- pyrite-type MgTe2 (Pa-3): DD-r2SCANH with spin-orbit coupling theoretical E_gap 1.85 eV
- cubic KNiCrF6 (F-43m, No. 216): r2SCAN theoretical minimum direct band gap 3.06 eV